r2SCAN with HSE06's shift predicts that melt-quenched amorphous Ta0.78Y0.22Ox (remark: a learned potential made the glass) has a calculated Tauc bandgap Eg of 4.71 eV and a refractive index at 633 nm of 2.138.